Calculations on Zn3Pb3STe5 (P3m1) with DFT (LDA) (remark: doubtful: it includes the strain energy of another functional's geometry) yield a formation energy of -0.23 eV per atom. Calculations on AuPt2Fe (P4/mmm) (in the FePt2Ni lattice) with DFT-PBEsol yield a mean distance to the nearest neighbour of 2.631 Å and a mean distance from the Au site to its 12 nearest neighbours of 2.652 Å. Calculations on HgPbSeTe (P3m1) with DFT-PBE (remark: without LO-TO splitting) yield a highest zone-center phonon frequency of 137 cm⁻¹. With DFT-PBEsol, we obtain for NbTaO5 (Pmn21) (under uniaxial strain of +3% in the [001] direction) a calculated smallest direct gap of 2.764 eV. Calculations on InNi6As (P4/mmm) (-1% isotropic strain within the (001) plane) with MACE-MPA-0 (machine-learned potential) yield a volume of 12.2 Å³ per atom. With PET-OMAD-S (machine-learned potential), we obtain for ordered Hf0.5Zr0.5N (P-6m2) a volume of 11.5 Å³ per atom. Calculations on Pt2BeSi (Fm-3m) with DFT-PBEsol yield a lowest optical phonon at the zone centre (negative if imaginary) of 89.70 cm⁻¹. Calculations on BiCd3As (Cmme) with DFT (LDA) yield a volume of 26.4 Å³ per atom. With DFT (r2SCAN), we obtain for TiZrSrBaO6 (Pmm2) (+4.5% isotropic strain within the (001) plane) (remark: doubtful: the result may have an error that comes from the set-up or the analysis) a mean electron effective mass of 1.54 electron masses. Calculations on PbCsBrCl2 perovskite (P4/mmm) with PET-MAD-S 1.6 (machine-learned potential) yield a formation energy of -1.72 eV per atom. With DFT (r2SCAN), we obtain for hcp Ag (P63/mmc) (remark: doubtful) a mean Fermi velocity of 14.20 10⁵ m/s. With DFT (r2SCAN), we obtain for Zr2Hf5N7 (C2/m) (at a pressure of 9 GPa) a volume of 11.3 Å³ per atom.